Simulation summary

Task: estimate the RPBE on rescaled r²SCAN geometries result for an interstitial O atom in Pd2Si in P-62m (H2O and H2 partial pressures of 1 bar each, compound formation neglected) (remark: not checked against measurements).
Answer: log₁₀ ceq (dissolved O atoms per host atom, T = 100 °C) -29.2, log₁₀ ceq (dissolved O atoms per host atom, T = 400 °C) -16.8 and log₁₀ ceq (dissolved O atoms per host atom, T = 800 °C) -10.9

Task: estimate the DFT (LDA) result for anatase TiO2 ((112) film at -2% biaxial strain, space group C2/c, the ideal anatase cell's axes a ≤ b) (remark: the same calculation in r2SCAN+rVV10 missed its lab check; r2SCAN+rVV10 missed a lab check of how strain shifts anatase's soft mode).
Answer: frequency of the soft mode polarized along a 238 1/cm, wavenumber of the soft transverse optical phonon polarised along b 238 1/cm, soft-mode frequency along the c axis 358 1/cm, a-axis soft-mode contribution normalized to the a-axis ionic dielectric constant 0.42, fraction of the b-axis ionic permittivity due to the soft mode 0.42 and ratio of the soft-mode dielectric strength to the ionic permittivity along c 0.97

Q: What does r²SCAN+rVV10 give for a gain peak (mostly the antisymmetric deformation of CH3 bonded to Si) in the infrared difference spectrum (after less before, reacting groups only, field normal to the surface, 20 cm-1 line width) of the step SiMe3(NMe2) → SiMe3* + NMe2* on HfO2(-111) (monoclinic, clean surface) (A_cell = 1.3 nm²) (remark: such values missed their lab check in r2SCAN+rVV10; the product may have lower forms)?
A: The harmonic vibrational frequency is 1452 1/cm.

Task: estimate the DFT (r2SCAN) result for a Zn atom (bonded to 4 O; 3.86 Å from the defect) at an O vacancy holding two H (charge 0; as two H on metals; the missing O was bonded to 1 In, 1 Ga and 2 Zn; nearest metals Ga at 1.9 Å, Zn at 2.1 Å, Zn at 2.1 Å, In at 2.4 Å and Zn at 3.3 Å) in amorphous In-Ga-Zn oxide (In:Ga:Zn = 2:1:3) (remark: not checked against measurements; a learned potential made the glass; with the core hole its sign may differ).
Answer: initial-state Zn 1s core-level binding energy shift relative to the Zn average in the defect-free film 0.18 eV and initial-state zinc 1s core-electron binding energy minus that of the same atom without the defect 0.15 eV

Q: What does rev-vdW-DF2 give for the reaction Al(C2H5)(acac)* → Al(acac)* + C2H5* on Al-terminated RuAl(100) (acac: acetylacetonate) (remark: this method puts whole depositions too far uphill)?
A: The reaction energy with each species adsorbed separately is 0.70 eV.

Q: What does r²SCAN-D4//rev-vdW-DF2 give for solid Ti(C7H10FSi)Cl3 (C7H10FSi has SMILES C[Si](C)(F)[c-]1cccc1) (4 formula units per primitive cell of the P-1 molecular crystal) (remark: the same calculation in rev-vdW-DF2 missed its lab check on differences between like compounds)?
A: The static sublimation energy without vibrational contributions is 95.7 kJ mol⁻¹, the molar enthalpy of sublimation at T = 298 K, taken as the electronic sublimation energy minus 2RT is 90.8 kJ mol⁻¹ and the D4 dispersion contribution to the static sublimation energy is 52.8 kJ mol⁻¹.

Q: What does harmonic transition-state theory on r²SCAN+rVV10//rev-vdW-DF2 give for the surface reaction SiH2Cl2(ads) → SiHCl2(ads) + H(ads) on Co/Si-terminated CoSi(100) initially covered with 8.5 Cl adatoms per nm² (lateral cell area: 1.17 nm²) (remark: the same calculation in rev-vdW-DF2 missed its lab check on clean surfaces' barriers; the surface itself rearranges; the energy of spin polarization is rev-vdW-DF2's; getting through the layer probably has a higher barrier; the slab's lower magnetic state isn't used)?
A: The decadic logarithm of the reactive sticking coefficient at 300 °C in the absence of blocking by the layer is -11.1.

Q: What does PBEsol + Boltzmann transport with a constant mean free path give for Chevrel-phase Mo3Se4 (structure optimized with r2SCAN) (remark: the same calculation in r2SCAN missed its lab check)?
A: The ordinary Hall coefficient for B ∥ a and ωcτ ≪ 1 at 295 K (RH < 0 for electrons) is 6.47 ×10⁻¹⁰ m³/C, the low-field ordinary Hall coeff. (295 K, B ∥ c, n-type negative) is 10.0 ×10⁻¹⁰ m³/C and the directional mean of the ordinary Hall coefficient for ωcτ ≪ 1 at 295 K (RH < 0 for electrons) is 7.66 ×10⁻¹⁰ m³/C.